Simulation summary

| Formula | Space group | Case | Theory | Formation enthalpy [eV] |
|---|---|---|---|---|
| Mg1 Pd12 Zr3 | P4/mmm, no. 123 | neutral Zr-site vacancy (site 2 of 2), 32-atom cell, chemical potentials of the pure elements | GGA-PBEsol | 5.5 |